First-principles data

r2SCAN with HSE06 band edges predicts that Bi on Zn's site in MgZnO2 in Pmc21 (an ordered alloy) (remark: a further charge may be stable) has a lowest stable charge state of 0.00 e.
DFT (r2SCAN) predicts that a Ga atom (bonded to 4 O; 3.73 Å from the defect) at an O vacancy (charge 0; the missing O was bonded to 1 In, 1 Ga and 1 Zn; nearest metals In at 1.8 Å, Ga at 2.0 Å, Zn at 2.2 Å, In at 3.3 Å and In at 3.5 Å) in amorphous indium gallium zinc oxide with an atomic ratio of In:Ga:Zn = 2:3:1 (remark: such values missed their lab check; a learned potential made the glass; includes a lasting rearrangement of the glass; the sign means little, as η is near 1) has a ⁷¹Ga QCC (C_Q) of 12.6 MHz and a η (EFG) of 0.98.
rev-vdW-DF2 predicts that SiH₃CH₃(ads) on TiSi₂(111) (C54 phase, Si-terminated, precovered with C₆H₆ at 1.7 × 10¹⁴ cm⁻²) (in-plane cell area 1.82 nm²) (remark: an adsorbed state may be short-lived) has a shortest Si–Ti bond length between adsorbate and surface of 2.78 Å, a shortest Si(adsorbate)–Si(surface) bond length of 2.83 Å, a shortest H–Si bond length between adsorbate and surface of 1.77 Å, a shortest H–Ti bond length between adsorbate and surface of 1.85 Å, a d_C–H of the adsorbed species of 1.10 Å and a d_C–Si of the adsorbed species of 1.90 Å.
hybrid DFT (HSE06) gives an oxygen vacancy adjacent to fluorine at the oxygen position (VO–FO) in zircon-type ZrSiO₄ (charge 0, spin 1/2, about Cs symmetry, nucleus: Zr with 7 O at 2.08 to 2.29 Å and 1 F at 2.09 Å, 4.37 Å from the atom with the most spin) (remark: hardly checked against measurements for such a metal; this charge is never the stable one; the orbital term is left out, and may be large; the isotropic part lacks core polarization) a ⁹¹Zr anisotropic hyperfine coupling constant b (A∥ = a + 2b) of -1.16 MHz.
RPBE on rescaled rev-vdW-DF2 geometries predicts that one tin atom incorporated on the silicon sublattice of NiSi at 1.6 Å below the Ni/Si-terminated (010) face (lattice constants ordered b < a < c) (remark: the same calculation in rev-vdW-DF2 missed its lab check on pure metals; metastable, as a structure with a displaced host atom lies lower) has a Sn-for-Si substitution energy vs. α-Sn(s) and Si(s) of 1.38 eV and an E_segr from a like site at 5.0 Å depth to this site (negative if exothermic) of -0.03 eV.
r2SCAN on HSE06 geometries gives chromium at the aluminum position (CrAl) in corundum (Al₂O₃) (charge -1, spin 2, about C1 symmetry, nucleus: O with 3 Al at 1.80 to 1.92 Å and 1 Cr at 2.20 Å, 2.2 Å from the atom with the most spin) (remark: in a test radical the isotropic part was over 25% off the all-electron value) an isotropic ¹⁷O HFCC of -14.2 MHz and an A_dip(¹⁷O) (A∥ = A_iso + 2A_dip) of -1.59 MHz.
r2SCAN ΔSCF on r2SCAN+rVV10 geometries gives a surface Ga atom (bonded to 3 N, and to Cl of the adsorbate; 0.2 Å below the adsorbate-free surface's top heavy atom; one of 2 alike) beside reacted SiCl4 (split into Cl3Si (on Ga and N) and Cl (on Ga)) on bare GaN(101̄0) surface (θ = 1.01 nm⁻²) (remark: its lab check passed, but had no case like this; other products may be lower) a XPS chemical shift of Ga 2p3/2 from the substrate component of 0.43 eV, a Ga 2p3/2 initial-state shift vs. the substrate line of 0.36 eV and a final-state contribution to the Ga 2p3/2 core-level shift relative to the substrate peak of 0.07 eV.
PBEsol ΔSCF on r2SCAN+rVV10 geometries predicts that a surface O atom (bonded to 2 H and La; donating an H bond to O; 0.1 Å above the adsorbate-free surface's top heavy atom) beside intact adsorbed acetylacetone (enol) on hydroxylated hexagonal La2O3(0001), with 10.0 OH per nm² (coverage 0.83 per nm²) (remark: its lab check passed, but had no case like this; one of several forms of this termination; the surface is metastable, as it has a lower form; the substrate's O line converged slowly; at best metastable, as a reacted form is lower; a bond of the surface opens; a little less sure, as it converged slowly) has a XPS chemical shift of O 1s from the substrate component of 4.49 eV.
HSE06 on r2SCAN geometries predicts that a Zn atom (bonded to 4 O; 2.45 Å from the defect) at interstitial H (charge -1; as a hydroxyl; nearest metals Zn at 2.5 Å, Zn at 2.6 Å, Zn at 3.0 Å, Ga at 3.0 Å and Zn at 3.2 Å) in amorphous GaZnO_x (Ga/Zn = 1/1) (remark: such values missed their lab check; a learned potential made the glass; metals trap two of the electrons) has a QCC C_Q for Zn-67 of -24.7 MHz.
DD-r2SCAN predicts that sulfur at the oxygen position adjacent to silver at the zinc position (SO–AgZn) in zinc oxide ZnO (minimum-energy configuration at every charge state) (remark: not checked against measurements) has a lowest principal value of the elastic dipole tensor for q = +3, E_F = E_VBM (positive = expansive) of 20.9 eV, an intermediate principal component of the defect elastic dipole in charge state +3, Fermi energy at the valence-band maximum, positive for a defect that expands the host of 26.9 eV and a highest principal component of the elastic dipole tensor, P_max (charge state +3, Fermi level at the valence band maximum, positive for expansion of the host) of 32.4 eV.
hybrid DFT (HSE06) gives an oxygen vacancy adjacent to niobium at the zirconium position (VO–NbZr) in monoclinic ZrO₂ (charge +2, spin 1/2, on the O site with 3 Zr at a mean 2.09 Å, about C1 symmetry, nucleus: Zr with 6 O at 2.04 to 2.24 Å, 3.57 Å from the atom with the most spin) a N↑ − N↓ in the atom's Voronoi cell of 0.047 electrons, a s-projected spin magnetization within the atom's PAW sphere of 0.001 electrons, a spin-up minus spin-down p occupation in the atom's PAW sphere of 0.001 electrons and a d-orbital spin population in the atom's PAW sphere of 0.021 electrons.
DFT (r2SCAN) gives Ti-doped Σ5 (001) twist grain boundary in fcc Al (Al substitutional site, 3.1 Å off the boundary plane, 1 solute/0.80 nm²) (remark: this method missed its lab check; may depend on the cell's size) a segregation energy relative to a substitutional site in bulk Al (negative = favorable segregation) of -0.26 eV.
r2SCAN+rVV10 predicts that nickel at the bismuth position (NiBi) in BiSbTe₃ in P2/m, No. 10 (atomically ordered alloy) has a Q_Bader(Ni), q = -1 of 0.47 e and a Q_Bader(Ni), q = -3 of -0.02 e.
LAK on r2SCAN geometries predicts that an In atom (neighbours O at 2.11, 2.18, 2.21, 2.22, 2.28 and 2.39 Å; nearest metal Zn at 3.06 Å; 5.0 Å from the defect) at an O vacancy (charge +1; the missing O was bonded to 2 In, 1 Ga and 1 Zn; nearest metals Ga at 2.2 Å, Zn at 2.2 Å, In at 2.4 Å, In at 2.7 Å and In at 3.2 Å) in amorphous indium gallium zinc oxide with an atomic ratio of In:Ga:Zn = 2:1:1 (remark: a learned potential made the glass; this form is never the stable one in HSE06) has a s-projected atomic spin population (PAW sphere) of 0.002 electrons, an on-site p spin magnetisation within the PAW radius of 0.001 electrons and a d-orbital spin population in the atom's PAW sphere of 0.001 electrons.
harmonic transition-state theory on r2SCAN+rVV10//rev-vdW-DF2 predicts that HCOOH* → HCOO* + H* on ethylbenzene-precovered Ru(101̄5) (1.8 molecules/nm²) (1.69 nm² cell, PhEt: ethylbenzene) (remark: the same calculation in rev-vdW-DF2 missed its lab check on clean surfaces' barriers; an adsorbed state may be short-lived) has a decadic logarithm of the forward rate coefficient in s⁻¹ at 200 °C of 8.6, a decadic logarithm of the forward rate coefficient in s⁻¹ at 300 °C of 9.4 and a decadic logarithm of the forward rate coefficient in s⁻¹ at 400 °C of 9.9.
DFT (r2SCAN) predicts that an O vacancy near the o-HfO₂(100)/a-Al₂O₃ interface (within a-Al₂O₃, 4.2 Å beyond interface 1, first shell of 3 Al) (remark: one site in one model; a metastable level in HSE06; the same calculation in HSE06 missed its lab check) has an E_t − E_V (+1/0, o-HfO₂) of 2.91 eV.
DFT (r2SCAN) gives C diffusion in fcc Cu along the Σ3 (111) symmetric tilt grain boundary with tilt axis [11̄0] (remark: this method missed its lab check) a Q = E_f + E_m along [11̄0] (E_f = 0 if no defect must form) of 0.97 eV, a Q = E_f + E_m along [112̄] (E_f = 0 if no defect must form) of 0.97 eV, an activation energy difference relative to bulk diffusion, along the easiest direction of -0.19 eV and a ΔQ + E_seg for the direction of lowest activation energy, with ΔQ = Q_gb − Q_bulk of -0.23 eV.
LC-ωPBE-D3(BJ)/SMD//B3LYP-D4 with no outer waters predicts that the aqueous conversion of [Ce(C2H3O2)2(OH)(H2O)3] (distorted dodecahedral, doublet, ligand bound by 4 carboxyl O) to [Ce(C2H3O2)2(OH)(H2O)2] (pentagonal bipyramidal, doublet, ligand bound by 4 carboxyl O) (balanced by liquid water; ligand, in any protonation state: acetate) (remark: not checked against measurements) has a standard Gibbs energy change at 25 °C of -0.5 kJ mol⁻¹.
hybrid DFT (HSE06) predicts that Cr on Al's site in wurtzite AlN in P63mc (charge +2, spin 1/2, about Cs symmetry, nucleus: Al with 4 N at 1.86 to 1.99 Å, 3.11 Å from the atom with the most spin, mean of 4 alike) (remark: the isotropic part lacks core polarization) has an aluminum-27 A-tensor principal value closest to zero of 11.3 MHz, an intermediate-magnitude principal value of the ²⁷Al hyperfine tensor of 11.6 MHz and a principal ²⁷Al hyperfine coupling of largest magnitude of 15.6 MHz.
DLPNO-CCSD(T)/CBS//B3LYP-D4 plus ωB97M-V/SMD solvation predicts that Si-Ge bond breaking by HF(aq) plus H₃O⁺(aq) in SiGe modeled as a SiH₃-GeH₃ cluster (direct mechanism with no adduct intermediate, 3 additional explicit waters, preformed etchant complex at 1 mol/L) (remark: this method missed its lab check) has a Gibbs free energy of the reactant complex relative to the separated reactants at 25 °C of 32.3 kJ mol⁻¹, a Gibbs free energy of the transition state (Si–F formation, Si–Ge cleavage, 3 H transfers) relative to the separated reactants at 25 °C of 127.3 kJ mol⁻¹ and a product-complex free energy at 25 °C, referenced to the free reactants of -54.8 kJ mol⁻¹.
rev-vdW-DF2 predicts that the reaction CoCp(CO)2* → CoCp(CO)* + CO* on Si-terminated CoSi2(111) precovered with 2.7 N(CH3)2 per nm² (in-plane cell area 1.49 nm²) (remark: this method missed its lab check on clean surfaces' barriers) has a forward activation barrier from the adsorbed reactant of 0.47 eV, an energy of the activated complex relative to the reactant in the gas phase of -0.73 eV and a ΔE_TS relative to the clean surface (gas-phase reference for both) of -0.26 eV.
HISS gives an oxygen vacancy close to the Si(001)–SiO₂ interface in structural model 3 (5.7 Å into the amorphous SiO2 from interface 1, total charge 0, reaction: Si-Si + a free H atom → Si• + H-Si, or a bridge of H) (remark: one path at one site in one model; not checked against measurements) an IS energy w.r.t. neutral site + H atom at infinite separation of 0.02 eV, an energy of the TS with respect to the neutral site alone and an isolated hydrogen atom of 0.07 eV and a product-state energy relative to the neutral site and a H atom in vacuum of -2.07 eV.
ωB97M-V/SMD//B3LYP-D4 predicts that the second transition state in the aqueous cleavage of the Si-O bond of SiF3-OAl(OH)2(H2O) (a cluster model of a silicate of Al) by H3PO4 (3 further explicit waters, etchant at 1 mol/L, associative path; at this point: 2 H transfers) has a Wiberg bond index (WBI) for the Si-O bond to the departing group of 0.67, an IAO partial charge of the central Si of 2.01 e and an intrinsic atomic orbital (IAO) charge of the departing oxygen of -0.94 e.
transition-state theory on rev-vdW-DF2//r2SCAN+rVV10 gives the etch step (*N)2(*NH)SiF + HF(g) → (*N)(*NH)SiF2 + *NH (HF breaking the Si-N back bond (to *N)) on amorphous Si₃N₄ with 4.3 × 10¹⁴ F/cm² and 4.3 × 10¹⁴ NH/cm² (Si site, starting coordination 1 F (1.59 Å) + 3 N (1.69, 1.80, 1.84 Å), rupture of the 1.80 Å bond, lateral cell area 1.16 nm²) (remark: r2SCAN+rVV10 missed its lab check on barriers; its edge-sharing tetrahedra may be unusually reactive; one patch of a glass that a learned potential made; one site of one small amorphous model; the surface is metastable, as it has a lower form) a log₁₀ of the barrier-crossing rate (s⁻¹ per free site) from the gas phase at 25 °C and 1 Torr of -9.3, a log₁₀ of the barrier-crossing rate (s⁻¹ per free site) from the gas phase at 250 °C and 1 Torr of -4.4, a log₁₀ of the barrier-crossing rate (s⁻¹ per free site) from the gas phase at 600 °C and 1 Torr of -1.8, a log10 of the rate constant in s⁻¹ for reaction from the adsorbed state at 25 °C of -6.9, a log10 of the rate constant in s⁻¹ for reaction from the adsorbed state at 250 °C of 1.1 and a log10 of the rate constant in s⁻¹ for reaction from the adsorbed state at 600 °C of 5.3.